First-principles data

1. W at the Σ13 (431)[-111] symmetric tilt grain boundary in bcc Mo, 0.99 solute atoms per nm²: RPBE (remark: the same calculation in r2SCAN missed its lab check; the solute's site lies off the boundary plane) E$_{seg}$ at the most stable site (reference: most stable site in bulk Mo, negative = bound) 0.02 eV